Crystal	Space group	Case	Theory	Remark	Result
cubic Y2O3	Ia-3	Sc on Y's site, charge +1, spin 1/2, on the Y site with 6 O at a mean 2.28 Å, about C1 symmetry, nucleus: Sc with 6 O at 2.07 to 2.29 Å, part of the defect, 2.29 Å from the atom with the most spin	DD-PBE0 on HSE06 geometries	-	net spin within the atom's Voronoi cell -0.011 electrons
α-quartz SiO<sub>2</sub>	-	aluminum–hydrogen complex (Al<sub>Si</sub>–H<sub>i</sub>), in its lowest form at each charge	DD-r²SCAN	the supercell may bias an open shell's anisotropy; not checked against measurements	lowest principal value of the defect elastic dipole, q = +1, Fermi energy at the valence-band maximum (expansion positive) -1.9 eV; middle of the three eigenvalues of the elastic dipole P, charge state q = +1, Fermi level pinned at the VBM, P > 0 for expansion 3.2 eV; highest principal component of the elastic dipole tensor, P<sub>max</sub> (charge state +1, Fermi level at the valence band maximum, positive for expansion of the host) 4.6 eV
amorphous-phase Zr<sub>2</sub>Al<sub>2</sub>O<sub>7</sub>	-	reaction Al-O + H2 → Al-H + H-O of one molecule with one Al-O bond, at one 1.83 Å bond picked as typical, with the attacked Al bonded to 5 O, and the leaving O to 2 Al and 1 Zr at angles of 105° and 152° to the bond, before the molecule comes	r²SCAN+rVV10	a learned potential made the glass	Bader charge on the attacked Al atom 2.51 e; net Bader charge on the departing O -1.54 e
β-Si<sub>3</sub>N<sub>4</sub>	-	aluminum–silicon complex (Al<sub>Si</sub>–Si<sub>N</sub>), charge +1, spin 1/2, on the N site with 3 Si at a mean 1.73 Å, about C1 symmetry, nucleus: N with 2 Si at 1.70 to 1.71 Å and 1 Al at 1.78 Å, 2.94 Å from the atom with the most spin	HSE	this charge is never the stable one	¹⁴N HFC principal value A<sub>ii</sub> (lowest in magnitude) 19.2 MHz; ¹⁴N A-tensor eigenvalue of intermediate magnitude 19.4 MHz; largest-magnitude principal value of the ¹⁴N hyperfine tensor 31.7 MHz; core contribution to A<sub>iso</sub>(¹⁴N) -3.74 MHz
amorphous HfO2 with 6.7 OH per nm²	-	surface O atom (bonded to 2 H and Hf; donating an H bond to Cl, donating an H bond to O; 1.2 Å below the adsorbate-free surface's top heavy atom) beside intact adsorbed GaCl3, coverage 0.84 per nm²	PBEsol ΔSCF on r²SCAN+rVV10 geometries	its lab check passed, but had no case like this; one small patch, and a learned potential made the glass; a bond of the surface opens	O 1s BE (vs. E<sub>vac</sub> of the adsorbate-free surface, one-point calibration to experiment) 537.59 eV; ΔBE(O 1s) vs. the substrate peak 3.08 eV
HfZrO4	Pc	Y on Hf's site next to interstitial H, polar orthorhombic phase, Hf and Zr in alternate (001) planes, charge -1, spin 1/2, about C1 symmetry, nucleus: Y with 7 O at 2.16 to 2.38 Å and 1 H at 2.41 Å, part of the defect, 3.39 Å from the atom with the most spin	DD-PBE0 on HSE06 geometries	this charge is never the stable one	net spin within the atom's Voronoi cell 0.022 electrons
tris(silyl)amine on bare Pd(111)	-	coverage 0.95 per nm², reacted: split into Si3NH6 (on Pd) and 3 × H (on Pd), 3 Si-H bonds opened	rev-vdW-DF2	-	d<sub>min</sub>(Si_ads-Pd_surf) 2.31 Å
CuAu-I ordered InGaAs2	P-4m2	Ag on Ga's site, net spin 1 μB at charge -1 and 0 μB at charge -2	HISS	from an extrapolated curve; such barriers missed their lab check, and real ones can be far lower	E<sub>b</sub>,p (classical, CC diagram, q = -2 before capture) 0.56 eV